Compound; Case; Method; Remark; Segregation energy from the film's middle (negative if favorable) [eV per La]
free-standing HfO2 slab (parent phase: polar orthorhombic Pca21, orientation: (001), cation layers: 6); polar axis c, 1×2 cell, with 2 × (OH⁻ added on the positive face and H⁺ added on the negative face), doped with 1 La for Hf and 1 F for O per 52 Å² cell, dopants in the outermost cation layer at the polarization's positive face; LDA on r2SCAN+rVV10 geometries; the same calculation in r2SCAN+rVV10 missed its lab check; -1.194
a free-standing (-111) film of 6 cation layers cut from monoclinic (P21/c) Hf0.5Zr0.5O2; Hf and Zr in alternate planes, bare, doped with 2 La for Hf and 1 O vacancy per 44 Å² cell, dopants in the second cation layer; r2SCAN+rVV10; "this method missed its lab check; includes a move of the O vacancy to the surface"; -0.357